According to DFT (r2SCAN), Y4O (C2/c) has a volume of 29.1 Å³/atom.